{"compound": "PbAl2HfO6", "space_group": "I-42m", "system": "at 10 GPa", "method": "GGA-PBE", "V/N [Å³ per atom]": 10}
{"compound": "Ta₃Cr₃Ga₅", "space_group": "P6₃/mmc", "method": "GGA-PBE", "V/N [Å³ per atom]": 16}